amorphous silicon nitride with 20 at.% incorporated H (SiN:H, simulated as Si<sub>44</sub>N<sub>62</sub>H<sub>26</sub>), one Kr atom, at one cell's lowest site, centred 2.78 Å from the nearest atom of the undisturbed glass, closest contact Kr to H 2.79 Å, at rest by r²SCAN+rVV10 (remark: the glass is a bond-switching model) => highest harmonic normal-mode frequency of the gas species with the glass network fixed 50 1/cm, 2nd highest harmonic normal-mode frequency of the gas species with the glass network fixed 30 1/cm, harmonic wavenumber ν̃ of the 3rd highest guest mode in a rigid glass matrix 20 1/cm
the gas-phase reaction Mo((CH3)3CN)2(N(CH3)2)2 → Mo((CH3)3CN)2(N(CH3)2) + N(CH3)2 by ωB97M(2)//PBE0-D3(BJ) (remark: not checked against measurements) => reaction enthalpy Δ<sub>r</sub>H at T = 298 K 318.2 kJ/mol
substrate-free Hf<sub>0.5</sub>Zr<sub>0.5</sub>O<sub>2</sub> film 8 cation layers thick, cut parallel to the (110) plane of the tetragonal P42/nmc crystal, indexed on a 3.6 × 3.6 × 5.2 Å cell, Hf and Zr in alternate planes, bare by r²SCAN+rVV10 (remark: not checked against measurements; it may have no barrier to the lower form; only metastable) => interlayer spacing between cation layers 1 and 2 (numbered from the surface, averaged over both faces) 2.657 Å, interlayer spacing between cation layers 2 and 3 (numbered from the surface, averaged over both faces) 2.579 Å, interlayer spacing between cation layers 3 and 4 (numbered from the surface, averaged over both faces) 2.569 Å, interlayer spacing between cation layers 4 and 5 (numbered from the surface, averaged over both faces) 2.547 Å
gas-phase ion-pair formation e⁻ + dmae → (CH3)2NCH2CHO⁺ + H⁻ + e⁻, parent molecule: 2-dimethylaminoethoxyl radical by CCSD(T)//ωB97X-D3(BJ) (remark: not checked against measurements) => thermochemical threshold E<sub>th</sub>(0 K) 7.92 eV
gas-phase reaction AlH2(iPr-amd) → AlH(CH3CH(CH3)NC(CH2)NCH(CH3)CH3) + H2, iPr-amd: N,N'-diisopropylacetamidinate by PBE0-D3(BJ) (remark: not checked against measurements) => reaction enthalpy Δ<sub>r</sub>H at T = 298 K 165.9 kJ/mol, entropy change of the reaction at 298 K and 1 bar 100 J/(mol K)
appearance of F⁺ from gaseous TaF<sub>5</sub>(OH<sub>2</sub>) under electron impact (co-products: TaF<sub>4</sub>(OH<sub>2</sub>) + 2 e⁻) by B2GP-PLYP-D3(BJ)//ωB97X-D3(BJ) (remark: not checked against measurements) => thermochemical threshold E<sub>th</sub>(0 K) 23.66 eV
hydroxylated monoclinic ZrO2(-111), with 4.5 bridging OH per nm², reaction Hf(NO3)4 → Hf(NO3)3* + NO3*, 1.33 nm² cell, gas at 10 Pa by transition-state theory on optB88-vdW//r²SCAN+rVV10 (remark: r2SCAN+rVV10 missed its lab check on sticking probabilities; a higher saddle may lie on the way; includes a rearrangement of the surface; the adsorbed molecule has a nearly broken bond) => Arrhenius activation energy of the reaction from the adsorbed state at 250 °C 0.76 eV, log10 of the rate constant from the adsorbed state in s⁻¹ at 250 °C 6.5, log10 of the forward rate per site in s⁻¹ at 250 °C, ignoring the reverse reaction 4.0
amorphous 1:2:1 indium-gallium-zinc oxide, Ga atom (bonded to 5 O at 1.85 to 2.13 Å), defect-free, quenched sample 4 by r2SCAN (remark: such values missed their lab check; a learned potential made the glass) => C_Q(⁷¹Ga) 21.5 MHz, electric-field-gradient (EFG) asymmetry η 0.39
neutral Na atom interacting with a neutral As atom in vacuum, lowest electronic state found, classical scattering by the repulsive part of the potential, by centre-of-mass energy by scalar-relativistic ωB97M-V (remark: not checked against measurements) => momentum-transfer cross section at 100 eV 2.91 Å², momentum-transfer cross section at 300 eV 1.72 Å², momentum-transfer cross section at 1000 eV 0.838 Å², momentum-transfer cross section at 3000 eV 0.381 Å²
bare C54-TiSi2(001), reaction Ru(tmm)(CO)3 → Ru(tmm)(CO)2* + CO* (Ru(tmm)(CO)3 = tricarbonyl(trimethylenemethane)ruthenium) at a full inhibitor layer of pyridine (bound by pyridine → C5H4N* + H*; 3.8 per nm²), 1.57 nm² cell, gas at 10 Pa by transition-state theory on optB88-vdW//r²SCAN+rVV10 (remark: not checked against measurements; from a constrained structure, not a true saddle; the slab has a lower form; the top may be a constrained point on the way into the layer; with estimated vibrations) => Arrhenius activation energy of the reaction from the adsorbed state at 250 °C 2.54 eV, log10 of the rate constant from the adsorbed state in s⁻¹ at 250 °C -13.0, log10 of the rate constant of the reverse reaction in s⁻¹ at 250 °C -8.8, log10 of the reaction probability at 250 °C -23.8
gas-phase ion-pair dissociation e⁻ + CrF<sub>4</sub> → CrF<sub>3</sub>⁺ + F⁻ + e⁻ by r²SCAN-D4//ωB97X-D3(BJ) (remark: not checked against measurements) => thermochemical threshold E<sub>th</sub>(0 K) 11.91 eV
GaAs, Ag in an interstitial position, in the growth that favours it most, with chemical potentials relative to the elements of 0 eV for Ag by r²SCAN with HSE06 band edges + a hydrogenic model with r²SCAN's band mass (remark: a lower state may be missing; not checked against measurements) => ΔE<sub>f</sub>(q = 0) with the Fermi energy at the VBM 2.82 eV
InGaZnO<sub>4</sub> quenched into the amorphous state at 270 K ps⁻¹, O atom (bonded to 1 In, 1 Ga and 1 Zn; 2.85 Å from the defect) at an O vacancy holding one H (charge -1; as H on metal; the missing O was bonded to 2 In and 2 Zn; nearest metals Zn at 1.9 Å, In at 2.0 Å, In at 2.5 Å, Zn at 2.8 Å and In at 3.5 Å) by r2SCAN (remark: such values missed their lab check; a learned potential made the glass; metals trap two of the electrons, and in HSE06 such forms are almost never as stable as charge +1; includes a lasting rearrangement of the glass) => ¹⁷O quadrupole coupling constant (C_Q) 5.72 MHz, electric-field-gradient (EFG) asymmetry η 0.48
Mo-terminated A15 Mo3Al(001) / 7 atomic planes of N-terminated rock-salt TiN(111) / Mo-terminated A15 Mo3Al(001) junction, listed from the bottom up, matched at 3:10:3 surface cells, strained by up to 3.1%, close-packed rows parallel by r2SCAN (remark: this method missed its lab check; an idealized interface; a lower structure may exist) => W<sub>adh</sub> of the upper Mo<sub>3</sub>Al on TiN 3.77 J/m2
elementary step SiF<sub>2</sub>I<sub>2</sub>* → SiF<sub>2</sub>I* + I* on the Si-terminated (011) surface of PtSi (axes b < a < c) by optB88-vdW//rev-vdW-DF2 (remark: not checked against measurements) => reaction energy with each species adsorbed separately -1.47 eV
amorphous HfO<sub>2</sub> network, reaction Hf-O + HBr → Hf-Br + H-O of one molecule with one Hf-O bond, at one 1.92 Å bond picked for a low transition state, with the attacked Hf bonded to 7 O, and the leaving O to 2 Hf at an angle of 113° to the bond, in the product by r²SCAN+rVV10 (remark: a learned potential made the glass; other bonds change too; the molecule falls apart with no barrier; the attacked bond doesn't fully break) => Hf–O distance (attacked atom to leaving atom) 2.07 Å, distance between the attacked Hf and the Br of the molecule 2.88 Å, separation between the incoming molecule's Br and the transferred H 2.02 Å, distance between the leaving O and the transferred H 0.98 Å